Calculated properties

Calculations on Na2ZnS2 in Ibam with DFT-r2SCAN yield a m_h* (harmonic average over directions) of 0.794 m_e.
With PBE+D3(BJ), we obtain for Li2GeTeO6 in R3 a m_h* (harmonic average over directions) of 2.054 m_e.
With WC, we obtain for SrAlSnH in P3m1 a m_h* (harmonic average over directions) of 0.194 m_e.
With LAK, we obtain for Li5TaS5 in C2/m (remark: doubtful) a m_h* (harmonic average over directions) of 0.843 m_e.
With DFT-PBE, we obtain for CaSrTi2O6 in P4mm (+3% biaxial strain in the (001) plane, other dimensions held) (remark: doubtful) a m_h* (harmonic average over directions) of 1.536 m_e.
With PBE+D3(BJ), we obtain for GaAlP2 in Pmc21 (-1.2% uniaxial strain along [001]) a m_h* (harmonic average over directions) of 0.324 m_e.
With DFT-PBE, we obtain for AlGaO3 in R3c (+1.2% biaxial strain in the (0001) plane) a m_h* (harmonic average over directions) of 1.674 m_e, an energy difference ΔE with respect to the unstrained lattice of 4.006 meV/atom and a direction-averaged in-plane stress σ_ip (positive for tension) of 5.792 GPa.
Calculations on TaNbSe5 in P1 with r²SCAN+D3(BJ)-ATM (remark: doubtful: the gap is so narrow that the bands may be inverted) yield a m_h* (harmonic average over directions) of 0.801 m_e.
With DFT-r2SCAN, we obtain for ScPO4 in I-4 (remark: doubtful) a m_h* (harmonic average over directions) of 2.076 m_e.
With DFT-PBE, we obtain for LiAuTa2O6 in R3 (remark: doubtful) a m_h* (harmonic average over directions) of 1.464 m_e.
With DFT-PBEsol, we obtain for Sc2In3GaN6 in Cm (+2.4% biaxial strain in the (001) plane) (remark: doubtful) a m_h* (harmonic average over directions) of 0.797 m_e.
With DFT-PBEsol, we obtain for NaCO2 in P21/c (-0.5% uniaxial strain along [010]) (remark: doubtful) a m_h* (harmonic average over directions) of 5.635 m_e.
With WC, we obtain for LaScO3 in P3m1 a m_h* (harmonic average over directions) of 1.964 m_e.
Calculations on PbSb2O6 in R-3m (at 4.5 GPa) with DFT-PBE (remark: doubtful) yield a m_h* (harmonic average over directions) of 5.465 m_e.
With revPBE, we obtain for Li2TaNbO6 in P4/m (remark: doubtful) a m_h* (harmonic average over directions) of 1.959 m_e.
With WC, we obtain for ordered In0.5Sc0.5N in P3m1 (remark: doubtful) a m_h* (harmonic average over directions) of 0.539 m_e.
Calculations on NaLa2FeO6 in R-3 (+2% biaxial strain in the (11-20) plane) with DFT-PBEsol yield a m_h* (harmonic average over directions) of 2.808 m_e, a maximum local spin moment of 2.327 μ_B, an energy difference ΔE with respect to the unstrained lattice of 4.666 meV/atom and a direction-averaged in-plane stress σ_ip (positive for tension) of 2.964 GPa.
Calculations on SnGeS3Se in P1 (-1.5% biaxial strain in the (001) plane) with rSCAN (remark: doubtful) yield a m_h* (harmonic average over directions) of 0.962 m_e.
Calculations on MgHgZnTe3 in Imm2 (-2% uniaxial strain along [010]) with DFT (LDA) yield a m_h* (harmonic average over directions) of 0.152 m_e.
Calculations on WMoS3Se in Cm (+3% biaxial strain in the (100) plane, other dimensions held) with r²SCAN+rVV10 yield a m_h* (harmonic average over directions) of 0.628 m_e.
Calculations on SnSi7C8 in P3m1 with DFT-PBEsol yield a m_h* (harmonic average over directions) of 0.612 m_e.
Calculations on YInGa2Al2Sb6 in Cm with DFT (LDA) yield a m_h* (harmonic average over directions) of 0.132 m_e.
With PBEsol+D3(BJ), we obtain for Al4S3Se3 in P2/m (remark: doubtful) a m_h* (harmonic average over directions) of 0.566 m_e.
With rev-vdW-DF2, we obtain for PbZnS2 in R3m a m_h* (harmonic average over directions) of 0.599 m_e.
With PBE+D3(BJ), we obtain for HfSnS4 in P3m1 (+2% biaxial strain in the (0001) plane) a m_h* (harmonic average over directions) of 0.775 m_e, an energy difference ΔE with respect to the unstrained lattice of 8.071 meV/atom and a direction-averaged in-plane stress σ_ip (positive for tension) of 2.935 GPa.
With DFT (LDA), we obtain for a two-dimensional (2D) nanosheet of MoS2 (+1% uniaxial strain along a shortest lattice vector) (remark: doubtful) a m_h* (harmonic average over directions) of 2.875 m_e.
Calculations on a two-dimensional (2D) nanosheet of SnGePCl (+1.5% biaxial strain in its plane) with DFT-PBEsol yield a m_h* (harmonic average over directions) of 0.317 m_e, an energy difference ΔE with respect to the unstrained lattice of 1.711 meV/atom and an average in-plane stress (tensile positive) of 1.009 N/m.
With DFT (LDA), we obtain for Mg2Cd2ZnHgTe6 in C2 (-0.5% biaxial strain in the (100) plane) a m_h* (harmonic average over directions) of 0.201 m_e, an energy difference ΔE with respect to the unstrained lattice of 0.230 meV/atom and a direction-averaged in-plane stress σ_ip (positive for tension) of -0.221 GPa.
With DFT-PBE, we obtain for a two-dimensional (2D) nanosheet of BiSbTe3 a m_h* (harmonic average over directions) of 0.538 m_e.
Calculations on tetragonal CaMnO3 with RPBE (remark: doubtful) yield a m_h* (harmonic average over directions) of 2.800 m_e.
With DFT-PBE, we obtain for KLaZr2O6 in Pmma (remark: doubtful) a m_h* (harmonic average over directions) of 2.473 m_e.
Calculations on Ru2Ge3 in P-4c2 (+1.5% biaxial strain in the (001) plane) with mBJ (remark: doubtful: the gap is so narrow that the bands may be inverted) yield a m_h* (harmonic average over directions) of 0.286 m_e.